1. thorium tin fluoride ThSn2F8 in C2/m: r²SCAN+rVV10 shifted to the HSE06 gap onset of direct absorption at 1 per μm 5.76 eV, calculated onset above band gap 0.22 eV, onset of direct absorption at 10 per μm 5.88 eV, direct absorption at 589 nm 0.00 per μm, efficiency of an ideal solar cell 0.5 μm thick by direct absorption 0.0 %